Simulation summary

optB88-vdW on rev-vdW-DF2 geometries predicts that an ordered monolayer of the thiol C6H5F9S (R-SH → RS* + H*, R = 1H,1H,2H,2H-perfluorohexyl, H* on a surface anion) on bare rutile SnO2(110) (molecules packed at 3.11 per nm², 2 to a cell) (remark: this kind of calculation missed its lab check; sensitive to the slab's thickness; such changes were mostly too negative) has a work function change upon coating (vacuum level shift, no band bending) of 0.06 eV.